DFT results

compound	symmetry	method	result
La5NiZn2	Pbam, no. 55	r2SCAN	(ρλ)_max (worst transport axis) 53.7 ×10⁻¹⁶ Ω m²
Fe2Pd6Pt	P21/c, no. 14	r2SCAN	(ρλ)_max (worst transport axis) 24.3 ×10⁻¹⁶ Ω m²; spin polarization of the current 60 %